Formula & Case & Functional & Remark & Ge 3d5/2 core-level binding energy (CLBE, from the surface's pre-adsorption vacuum level, aligned to one measured peak) [eV] & E$_{B}$(Ge 3d5/2) − E$_{B}$(substrate Ge 3d5/2) [eV] & Ge 3d5/2 BE shift from the substrate line (initial-state part only) [eV] & Final-state relaxation term in BE(Ge 3d5/2) − BE(substrate Ge 3d5/2) [eV] \\
\hline
bare Ge(100) in the p(2×2) buckled-dimer reconstruction & surface Ge atom (bonded to 3 Ge, and to C of the adsorbate; 0.5 Å below the adsorbate-free surface's top heavy atom) beside intact adsorbed RuCp2, surface coverage 0.78 nm⁻² & r2SCAN ΔSCF on r2SCAN+rVV10 geometries & its lab check passed, but had no case like this; partly dissociated, with a bond stretched by over 18%; a 3p hole stands in for the 3d one & 33.74 & -0.06 & -0.18 & 0.12 \\
clean Si$_{0.5}$Ge$_{0.5}$(100)-p(2×2) with buckled dimers & surface Ge atom (bonded to 2 Si and Ge, and to Si of the adsorbate; 0.5 Å below the adsorbate-free surface's top heavy atom) beside reacted Si2Cl6 (split into Cl5Si2 (on Ge) and Cl (on Si)), surface coverage 0.82 nm⁻² & r2SCAN ΔSCF on r2SCAN+rVV10 geometries & its lab check passed, but had no case like this; one random arrangement of the alloy; a 3p hole stands in for the 3d one; other products may be lower & 34.17 & 0.25 & 0.20 & 0.05 \\